Calculated properties

According to PBEsol, Ge_Mg in rocksalt magnesium monoxide (neutral charge state) has an isotropic on-site force constant of Ge of 11.2 eV/Å².
At the r²SCAN level, Ge on C's site in C (Fd-3m) (neutral) shows an isotropic on-site force constant of Ge of 53.8 eV/Å².
According to HSE06, Ge_P in zincblende indium monophosphide (defect charge of -1) has an isotropic on-site force constant of Ge of 11.6 eV/Å².
At the PBEsol level, Ge_B in cubic boron monoarsenide (defect charge of +1) (remark: from a small supercell, whose images affect the defect strongly) shows an isotropic on-site force constant of Ge of 18.6 eV/Å².
According to HSE06, Ge_C in 3C-carborundum (F-43m) (neutral charge state) has an isotropic on-site force constant of Ge of 27.5 eV/Å².
According to r²SCAN, Ge_Be in wurtzite beryllium monoxide (P63mc) (defect charge of +2) has an on-site spring constant k_min of germanium in the most compliant direction of 39.3 eV/Å², an on-site force constant of Ge along the intermediate principal axis of 45.3 eV/Å² and a Ge self-force constant along the stiffest principal axis of 45.3 eV/Å².
According to PBEsol, Ge_Ga in alpha-gallium sesquioxide (R-3c) (defect charge of +1) has an on-site spring constant k_min of germanium in the most compliant direction of 22.7 eV/Å², an on-site force constant of Ge along the intermediate principal axis of 26.3 eV/Å² and a Ge self-force constant along the stiffest principal axis of 26.3 eV/Å².
According to PBEsol, Ge on P's site in zinc-blende AlP (F-43m) (charge -1) has an isotropic on-site force constant of Ge of 12.0 eV/Å².
At the r²SCAN level, Ge_Sb in B3 aluminium antimonide (defect charge of -1) shows an isotropic on-site force constant of Ge of 10.0 eV/Å².
At the PBEsol level, Ge_Al in cubic aluminium arsenide (defect charge of +1) shows an isotropic on-site force constant of Ge of 10.9 eV/Å².
At the HSE06 level, Ge_Al in α-aluminum(III) oxide (defect charge of +1) shows an on-site spring constant k_min of germanium in the most compliant direction of 29.5 eV/Å², an on-site force constant of Ge along the intermediate principal axis of 33.7 eV/Å² and a Ge self-force constant along the stiffest principal axis of 33.7 eV/Å².
According to PBEsol, Ge_In in cubic indium monoarsenide (F-43m) (defect charge of +1) (remark: the host's gap nearly or wholly closes in this functional) has an isotropic on-site force constant of Ge of 9.4 eV/Å².
According to PBEsol, zincblende Ge0.5Si0.5 (site disorder neglected) has an isotropic on-site force constant of Ge of 12.0 eV/Å².
At the r²SCAN level, Ge_In in wurtzite indium mononitride (P63mc) (defect charge of +1) shows an on-site spring constant k_min of germanium in the most compliant direction of 22.0 eV/Å², an on-site force constant of Ge along the intermediate principal axis of 22.1 eV/Å² and a Ge self-force constant along the stiffest principal axis of 22.1 eV/Å².
According to HSE06, Ge on Si's site in β-Si3N4 (P63/m) (charge -2, Ge relaxed off the site, like an interstitial beside a vacancy) (remark: its small supercell probably lowers the symmetry) has an on-site spring constant k_min of germanium in the most compliant direction of 13.1 eV/Å², an on-site force constant of Ge along the intermediate principal axis of 13.5 eV/Å² and a Ge self-force constant along the stiffest principal axis of 23.3 eV/Å².